First-principles data

At the HSE06+SOC level, p-type transport in trigonal KNiIO6 (potassium nickel(IV) periodate) (space group P312) (remark: The holes are so heavy that they may hop rather than move in bands, which the calculation assumes) shows a Seebeck coefficient (1e+18 cm⁻³ doping, 900 K) of 916 μV K⁻¹, a Seebeck coefficient (1e+19 cm⁻³ doping, 900 K) of 717 μV K⁻¹, a Seebeck coefficient (1e+20 cm⁻³ doping, 900 K) of 519 μV K⁻¹ and a Seebeck coefficient (1e+21 cm⁻³ doping, 900 K) of 319 μV K⁻¹.

According to HSE06+SOC, p-type transport in tetragonal CaCuN (space group P4_2/mmc) has a Seebeck coefficient (1e+18 cm⁻³ doping, 900 K) of 805 μV K⁻¹, a Seebeck coefficient (1e+19 cm⁻³ doping, 900 K) of 651 μV K⁻¹, a Seebeck coefficient (1e+20 cm⁻³ doping, 900 K) of 454 μV K⁻¹ and a Seebeck coefficient (1e+21 cm⁻³ doping, 900 K) of 257 μV K⁻¹.

At the r2SCAN+SOC level, CB electrons in monoclinic ordered GeTe0.8Se0.2 (space group C2/m) (remark: The undoped crystal's own electrons and holes change the coefficient by 10 μV/K or more up to 10¹⁸ per cm³ at 300 K, up to 10¹⁹ at 600 K and up to 10²⁰ at 900 K, and the second set's often at heavier doping and lower temperature too. Those values, of which some even have their sign reversed, hang on the gap, and on giving electrons and holes the same relaxation time. r2SCAN usually makes a gap too narrow. HSE06 gives these bands a gap of 0.27 eV) shows a Seebeck coefficient (1e+18 cm⁻³ doping, 900 K) of 37 μV K⁻¹ and a Seebeck coefficient (1e+19 cm⁻³ doping, 900 K) of 2 μV K⁻¹.

According to r2SCAN+SOC, CB electrons in orthorhombic Sr8Cu3In4N5 (space group Immm) (remark: The undoped crystal's own electrons and holes change the coefficient by 10 μV/K or more up to 10²¹ per cm³ at 300 K, up to 10²¹ at 600 K and up to 10²¹ at 900 K, and the second set's often at heavier doping and lower temperature too. Those values, of which some even have their sign reversed, hang on the overlap, and on giving electrons and holes the same relaxation time. r2SCAN can close a real gap) has a Seebeck coefficient (1e+18 cm⁻³ doping, 900 K) of 8 μV K⁻¹, a Seebeck coefficient (1e+19 cm⁻³ doping, 900 K) of 8 μV K⁻¹ and a Seebeck coefficient (1e+20 cm⁻³ doping, 900 K) of 7 μV K⁻¹.

According to r2SCAN+SOC, p-type transport in trigonal Sn2Sb2Te5 (space group P-3m1) (remark: The undoped crystal's own electrons and holes change the coefficient by 10 μV/K or more up to 10¹⁸ per cm³ at 300 K, up to 10¹⁹ at 600 K and up to 10²⁰ at 900 K, and the second set's often at heavier doping and lower temperature too. Those values hang on the gap, and on giving electrons and holes the same relaxation time. r2SCAN usually makes a gap too narrow. HSE06 gives these bands a gap of 0.15 eV) has a Seebeck coefficient (1e+21 cm⁻³ doping, 900 K) of 91 μV K⁻¹.

At the HSE06+SOC level, CB electrons in tetragonal C16H24AgKN4O12 (space group I4/m) (remark: The electrons are so heavy that they may hop rather than move in bands, which the calculation assumes) shows a Seebeck coefficient (1e+20 cm⁻³ doping, 900 K) of -310 μV K⁻¹ and a Seebeck coefficient (1e+21 cm⁻³ doping, 900 K) of -88 μV K⁻¹.

According to HSE06+SOC, p-type transport in trigonal SrBi2O6 (space group P-31m) (remark: The holes are so heavy that they may hop rather than move in bands, which the calculation assumes) has a Seebeck coefficient (1e+18 cm⁻³ doping, 900 K) of 930 μV K⁻¹, a Seebeck coefficient (1e+19 cm⁻³ doping, 900 K) of 732 μV K⁻¹, a Seebeck coefficient (1e+20 cm⁻³ doping, 900 K) of 533 μV K⁻¹ and a Seebeck coefficient (1e+21 cm⁻³ doping, 900 K) of 336 μV K⁻¹.

According to HSE06+SOC, CB electrons in sulvanite-type copper vanadium telluride (space group P-43m) has a Seebeck coefficient (1e+18 cm⁻³ doping, 900 K) of -158 μV K⁻¹, a Seebeck coefficient (1e+19 cm⁻³ doping, 900 K) of -574 μV K⁻¹, a Seebeck coefficient (1e+20 cm⁻³ doping, 900 K) of -392 μV K⁻¹ and a Seebeck coefficient (1e+21 cm⁻³ doping, 900 K) of -205 μV K⁻¹.

According to HSE06+SOC, CB electrons in cubic Pb3SnTe4 (space group Pm-3m) has a Seebeck coefficient (1e+18 cm⁻³ doping, 900 K) of -42 μV K⁻¹, a Seebeck coefficient (1e+19 cm⁻³ doping, 900 K) of -72 μV K⁻¹ and a Seebeck coefficient (1e+20 cm⁻³ doping, 900 K) of -123 μV K⁻¹.

At the HSE06+SOC level, p-type transport in orthorhombic SnSiP3 (space group Pnma) shows a Seebeck coefficient (1e+18 cm⁻³ doping, 900 K) of -1 μV K⁻¹, a Seebeck coefficient (1e+19 cm⁻³ doping, 900 K) of -1 μV K⁻¹ and a Seebeck coefficient (1e+21 cm⁻³ doping, 900 K) of -7 μV K⁻¹.

At the HSE06+SOC level, electrons in 14H-SiC (space group P3m1) shows a Seebeck coefficient (1e+18 cm⁻³ doping, 900 K) of -624 μV K⁻¹, a Seebeck coefficient (1e+19 cm⁻³ doping, 900 K) of -426 μV K⁻¹, a Seebeck coefficient (1e+20 cm⁻³ doping, 900 K) of -235 μV K⁻¹ and a Seebeck coefficient (1e+21 cm⁻³ doping, 900 K) of -87 μV K⁻¹.

According to HSE06+SOC, holes in Cu2CdSnTe2S2 (space group Fmm2) has a Seebeck coefficient (1e+18 cm⁻³ doping, 900 K) of -7 μV K⁻¹, a Seebeck coefficient (1e+19 cm⁻³ doping, 900 K) of 404 μV K⁻¹, a Seebeck coefficient (1e+20 cm⁻³ doping, 900 K) of 266 μV K⁻¹ and a Seebeck coefficient (1e+21 cm⁻³ doping, 900 K) of 125 μV K⁻¹.

According to HSE06+SOC, p-type transport in monoclinic C3H5LiO2 (lithium propionate) (space group P2_1/c) (remark: The holes are so heavy that they may hop rather than move in bands, which the calculation assumes) has a Seebeck coefficient (1e+18 cm⁻³ doping, 900 K) of 921 μV K⁻¹, a Seebeck coefficient (1e+19 cm⁻³ doping, 900 K) of 723 μV K⁻¹, a Seebeck coefficient (1e+20 cm⁻³ doping, 900 K) of 524 μV K⁻¹ and a Seebeck coefficient (1e+21 cm⁻³ doping, 900 K) of 325 μV K⁻¹.

At the r2SCAN+SOC level, holes in C4H2KN3O (space group P21/c) (remark: The holes are so heavy that they may hop rather than move in bands, which the calculation assumes) shows a Seebeck coefficient (1e+18 cm⁻³ doping, 900 K) of 819 μV K⁻¹, a Seebeck coefficient (1e+19 cm⁻³ doping, 900 K) of 621 μV K⁻¹, a Seebeck coefficient (1e+20 cm⁻³ doping, 900 K) of 422 μV K⁻¹ and a Seebeck coefficient (1e+21 cm⁻³ doping, 900 K) of 218 μV K⁻¹.

According to HSE06+SOC, p-type transport in tetragonal Rb2KInF6 (remark: The holes are so heavy that they may hop rather than move in bands, which the calculation assumes) has a Seebeck coefficient (1e+18 cm⁻³ doping, 900 K) of 880 μV K⁻¹, a Seebeck coefficient (1e+19 cm⁻³ doping, 900 K) of 681 μV K⁻¹, a Seebeck coefficient (1e+20 cm⁻³ doping, 900 K) of 482 μV K⁻¹ and a Seebeck coefficient (1e+21 cm⁻³ doping, 900 K) of 282 μV K⁻¹.

At the HSE06+SOC level, p-type transport in tetragonal Pd2OF2 (space group I4_1/amd) (remark: The holes are so heavy that they may hop rather than move in bands, which the calculation assumes) shows a Seebeck coefficient (1e+18 cm⁻³ doping, 900 K) of 886 μV K⁻¹, a Seebeck coefficient (1e+19 cm⁻³ doping, 900 K) of 687 μV K⁻¹, a Seebeck coefficient (1e+20 cm⁻³ doping, 900 K) of 489 μV K⁻¹ and a Seebeck coefficient (1e+21 cm⁻³ doping, 900 K) of 290 μV K⁻¹.